DFT results

PtCo4Pd (P2/m), on the lattice of MnCo4Pd
functional: HSE06
remark: doubtful: a control may not isolate what it is meant to, or may not be quite as described
DOS near E<sub>F</sub> (about ±0.2 eV): 0.415 states/eV per atom
DOS spin polarization near E<sub>F</sub>: -38.51 %
maximum spin magnetic moment on a single atom: 2.297 μB

Mo1 S2 Te2 Ti1 (P3m1, trigonal), strained +3% in shear between [11-20] and [0001]
functional: rev-vdW-DF2
DOS near E<sub>F</sub> (about ±0.2 eV): 0.377 states/eV per atom

SrYIr4 (F-43m), on the lattice of CaYIr4
functional: PBEsol
DOS near E<sub>F</sub> (about ±0.2 eV): 0.914 states/eV per atom
unscreened plasma energy averaged over polarisation directions: 3.408 eV
directionally averaged resistivity–mean free path product: 12.51 10⁻¹⁶ Ω m²

Ag5 Ca1 In1 (I-4m2, tetragonal)
functional: BEEF-vdW
DOS near E<sub>F</sub> (about ±0.2 eV): 0.378 states/eV per atom

CaRu2GeAs (I4mm), +1% biaxial strain in the (100) plane, other dimensions held
functional: r2SCAN+SOC
DOS near E<sub>F</sub> (about ±0.2 eV): 0.516 states/eV per atom
total energy per atom referenced to zero strain: 2.780 meV per atom
average in-plane stress (σ<sub>xx</sub> + σ<sub>yy</sub>)/2 (tensile > 0): 2.409 GPa

F6 Fe1 Mg1 (R-3, rhombohedral), +0.8% (0001) biaxial strain
functional: r2SCAN+rVV10
DOS near E<sub>F</sub> (about ±0.2 eV): 0.631 states/eV per atom
DOS spin polarization near E<sub>F</sub>: 100 %
maximum spin magnetic moment on a single atom: 3.388 μB
total energy per atom referenced to zero strain: 0.116 meV per atom
average in-plane stress (σ<sub>xx</sub> + σ<sub>yy</sub>)/2 (tensile > 0): 0.311 GPa

C4 Nb1 Si2 Ta1 (P3m1, trigonal), -3% (10-10) biaxial strain
functional: HSE12s
remark: doubtful
DOS near E<sub>F</sub> (about ±0.2 eV): 0.276 states/eV per atom

Nb1 Ta1 V1 W1 (F-43m, cubic)
functional: r2SCAN
DOS near E<sub>F</sub> (about ±0.2 eV): 1.157 states/eV per atom
average Fermi velocity: 5.205 10⁵ m/s
unscreened plasma energy averaged over polarisation directions: 7.800 eV
directionally averaged resistivity–mean free path product: 4.927 10⁻¹⁶ Ω m²

Pt3 Ta1 Zn2 (P4/mmm, tetragonal), cell parameters taken from VPt<sub>3</sub>Zn<sub>2</sub>
functional: r2SCAN
DOS near E<sub>F</sub> (about ±0.2 eV): 0.306 states/eV per atom

B2 Ga3 N1 Sb4 (R3m, rhombohedral)
functional: HSE06
DOS near E<sub>F</sub> (about ±0.2 eV): 0.104 states/eV per atom

Ag1 Cu5 (P4/mmm, tetragonal)
functional: PBEsol
DOS near E<sub>F</sub> (about ±0.2 eV): 0.301 states/eV per atom

Al2 La1 Mg6 (P4/mmm, tetragonal)
functional: vdW-DF-cx
DOS near E<sub>F</sub> (about ±0.2 eV): 0.439 states/eV per atom

As1 Ca2 Cu2 Sb1 (P-6m2, hexagonal), -2.4% (10-10) biaxial strain
functional: optB86b-vdW
DOS near E<sub>F</sub> (about ±0.2 eV): 0.160 states/eV per atom

Si2 Ti1 V1 (Pmn2<sub>1</sub>, orthorhombic)
functional: LDA
DOS near E<sub>F</sub> (about ±0.2 eV): 0.663 states/eV per atom

Ru7 Ta1 (P-6m2, hexagonal)
functional: BEEF-vdW
DOS near E<sub>F</sub> (about ±0.2 eV): 0.939 states/eV per atom

HfPdAgSn (F-43m)
functional: r2SCAN
DOS near E<sub>F</sub> (about ±0.2 eV): 0.335 states/eV per atom
average Fermi velocity: 7.240 10⁵ m/s